## In2Ga5P7 (R3m)
DFT-LDA results
harmonic mean of the directional hole effective masses: 0.258 m_e

## Mg2PbSnTe4 (Pmm2)
SCAN+rVV10 results
harmonic mean of the directional hole effective masses: 0.202 m_e

## K2SnTeO6 (R3)
r2SCAN meta-GGA results
remark: doubtful
harmonic mean of the directional hole effective masses: 6.171 m_e

## ZnAgPO4 (#82)
DFT (PBEsol) results
remark: doubtful
harmonic mean of the directional hole effective masses: 3.980 m_e

## SnCu2SiO6 (#25)
DFT (PBEsol) results
remark: not the ground state
harmonic mean of the directional hole effective masses: 1.629 m_e
largest on-site spin moment: 0.676 Bohr magnetons

## Al7P2As4Sb (#160)
r2SCAN meta-GGA results
harmonic mean of the directional hole effective masses: 0.301 m_e

## Zn2SiO4 (Cmmm)
DFT (PBEsol) results
remark: doubtful
harmonic mean of the directional hole effective masses: 1.676 m_e

## CaSiP2O8 (#12)
r2SCAN meta-GGA results
remark: doubtful
harmonic mean of the directional hole effective masses: 1.739 m_e